HSE06 predicts that Ag2GeS3 (Cc) has a net spin moment of 0.00 μ_B/atom. r2SCAN predicts that PdSbU (No. 186) (remark: the magnetic order is undecided) has a net spin moment of 1.00 μ_B/atom. r2SCAN gives Mg2P (No. 164) a net spin moment of 0.00 μ_B/atom. r2SCAN predicts that CdEuHSb (No. 129) (remark: the magnetic order is undecided) has a net spin moment of 1.75 μ_B/atom.